First-principles data

r²SCAN+rVV10 run on H-covered InN(0001), reaction GaCH3(g) + H* → GaH(CH3)* (insertion in a surface bond) at a surface In atom, H on three top atoms in four, 1.30 nm² cell finished: d(Ga–In) at the TS (bond formed) = 2.89 Å, d(Ga–H) at the TS (bond formed) = 1.57 Å, R(In-H) in the transition-state geometry, bond broken = 3.08 Å, minimum possible magnitude of the imaginary frequency at the saddle point = 131 cm⁻¹